DFT results

PBEsol run on tetragonal TiVO4 (#113), neutral vanadium-on-Ti antisite defect, 24-atom simulation cell, with respect to the elemental phases finished: E_f = 1.94 eV